Zr$_{3}$Se$_{2}$S$_{4}$ (space group P$\bar{1}$) was studied in r2SCAN+D3(BJ), where its cell volume per atom equals 23.8 A^3/atom. The (100) face of TiIrO$_{4}$ (space group Cmmm) (film 12.8 angstroms in thickness) was studied in GGA-PBEsol, where its mean nearest-neighbour (NN) spacing equals 1.915 Å, its slab thickness between the outermost nuclei equals 12.07 Å and its minimum nearest-neighbour distance equals 1.848 Å. Within r2SCAN meta-GGA, rock salt scandium monosulphide is found to have a mean density of states in a window of roughly ±0.2 eV centred on E$_{F}$ of 0.519 states/eV per atom and an avg. Fermi velocity v$_{F}$ of 7.454 10⁵ m/s. Within GGA-PBE, CsRbClBr (space group P4/mmm) is found to have a cell volume per atom of 44.0 A^3/atom. A Re dopant on an Os site in SrCaOsH$_{6}$ (space group F$\bar{4}$3m) (1 in every 4 substituted) was studied in r2SCAN meta-GGA, where its lattice parameter a equals 7.459 Å, its mean dopant-site bond length (CN = 6) equals 1.775 Å and its relative change in mean atomic volume equals 0.985 %. Within rev-vdW-DF2, a sheet of 1T-iron dichloride (space group P$\bar{3}$m1) (1 layer thick) is found to have a cleavage energy of 0.24 J m-2. A Cd dopant on a Tl site in Li$_{5}$TlIn (space group R3m) (1 in every 4 substituted) was studied in PBE+D3(BJ), where its mean density of states in a window of roughly ±0.4 eV centred on E$_{F}$ equals 0.331 states/eV per atom. A Zr dopant on a Ta site in TaNbCo$_{6}$ (space group Fm$\bar{3}$m) (1 in every 4 substituted) was studied in r2SCAN meta-GGA, where its energy of substitution equals 0.36 eV.